Simulation summary

| compound | symmetry | system | functional | result |
|---|---|---|---|---|
| cubic Pt3 Ti1 | No. 221 | (100) cleavage, L1₂ structure, asymmetric cut across a 1.96 Å interlayer gap, Pt and Ti outermost on one side, only Pt on the other | r2SCAN | decohesion energy without relaxation at a separation of 1.4 Å beyond the equilibrium interplanar spacing 3.701 J m-2; decohesion energy without relaxation at a separation of 1.9 Å beyond the equilibrium interplanar spacing 4.338 J m-2; decohesion energy without relaxation at a separation of 2.6 Å beyond the equilibrium interplanar spacing 4.729 J m-2; decohesion energy without relaxation at a separation of 3.6 Å beyond the equilibrium interplanar spacing 4.894 J m-2; ideal work of separation (rigid, fully separated) 4.936 J m-2 |
| SiC | F-43m | cleavage on the (100) plane, cut between atomic planes 1.09 Å apart, with Si outermost on one side and C on the other | r2SCAN | decohesion energy without relaxation at a separation of 1.05 Å beyond the equilibrium interplanar spacing 7.364 J m-2; decohesion energy without relaxation at a separation of 1.4 Å beyond the equilibrium interplanar spacing 9.190 J m-2; decohesion energy without relaxation at a separation of 1.9 Å beyond the equilibrium interplanar spacing 10.133 J m-2; decohesion energy without relaxation at a separation of 2.6 Å beyond the equilibrium interplanar spacing 10.513 J m-2; decohesion energy without relaxation at a separation of 3.6 Å beyond the equilibrium interplanar spacing 10.649 J m-2 |
| tetragonal tin dioxide | No. 136 | (101) cleavage, rutile structure, cleaved between atomic layers 1.03 Å apart, both surfaces O-terminated | r2SCAN | decohesion energy without relaxation at a separation of 1.4 Å beyond the equilibrium interplanar spacing 3.460 J m-2; decohesion energy without relaxation at a separation of 1.9 Å beyond the equilibrium interplanar spacing 3.878 J m-2; decohesion energy without relaxation at a separation of 2.6 Å beyond the equilibrium interplanar spacing 4.110 J m-2; decohesion energy without relaxation at a separation of 3.6 Å beyond the equilibrium interplanar spacing 4.200 J m-2; ideal work of separation (rigid, fully separated) 4.221 J m-2 |
| hexagonal ruthenium | No. 194 | (0001) cleavage through a layer of interstitial H, 7.9 H atoms/nm² (1 per 2 primitive surface cells), charge-neutral supercell, cleaved between atomic layers 2.13 Å apart | r2SCAN | decohesion energy without relaxation at a separation of 0.25 Å beyond the equilibrium interplanar spacing 0.413 J m-2; decohesion energy without relaxation at a separation of 0.45 Å beyond the equilibrium interplanar spacing 1.038 J m-2; decohesion energy without relaxation at a separation of 0.52 Å beyond the equilibrium interplanar spacing 1.273 J m-2; decohesion energy without relaxation at a separation of 0.65 Å beyond the equilibrium interplanar spacing 1.703 J m-2; decohesion energy without relaxation at a separation of 0.9 Å beyond the equilibrium interplanar spacing 2.469 J m-2; decohesion energy without relaxation at a separation of 1.4 Å beyond the equilibrium interplanar spacing 3.569 J m-2 |
| cubic Cu1 Pd1 | No. 221 | (111) cleavage, cleaved between atomic layers 0.86 Å apart, one surface Cu-terminated and the other Pd-terminated | r2SCAN | decohesion energy without relaxation at a separation of 0.15 Å beyond the equilibrium interplanar spacing 0.105 J m-2; decohesion energy without relaxation at a separation of 0.3 Å beyond the equilibrium interplanar spacing 0.350 J m-2; decohesion energy without relaxation at a separation of 0.45 Å beyond the equilibrium interplanar spacing 0.664 J m-2; decohesion energy without relaxation at a separation of 0.6 Å beyond the equilibrium interplanar spacing 1.002 J m-2; decohesion energy without relaxation at a separation of 0.8 Å beyond the equilibrium interplanar spacing 1.452 J m-2; decohesion energy without relaxation at a separation of 1.05 Å beyond the equilibrium interplanar spacing 1.971 J m-2 |
| hexagonal cobalt | No. 194 | (0001) cleavage with La replacing Co atoms at the fracture plane, 4.78 La atoms/nm² (1 per 4 primitive surface cells), charge-neutral supercell, cleaved between atomic layers 1.98 Å apart | PBEsol | decohesion energy without relaxation at a separation of 0.25 Å beyond the equilibrium interplanar spacing 0.265 J m-2; decohesion energy without relaxation at a separation of 0.45 Å beyond the equilibrium interplanar spacing 0.690 J m-2; decohesion energy without relaxation at a separation of 0.6 Å beyond the equilibrium interplanar spacing 1.050 J m-2; decohesion energy without relaxation at a separation of 0.65 Å beyond the equilibrium interplanar spacing 1.170 J m-2; decohesion energy without relaxation at a separation of 0.9 Å beyond the equilibrium interplanar spacing 1.752 J m-2; decohesion energy without relaxation at a separation of 1.4 Å beyond the equilibrium interplanar spacing 2.660 J m-2 |